At the MS-B86bl level, ordered Nb₃Se₀.₅S₁.₅ in Amm2 (remark: doubtful: it includes the strain energy of another functional's geometry) shows an energy of mixing from Nb3Se2 and Nb3S2 in the I4/mmm structure of -4.562 meV/atom.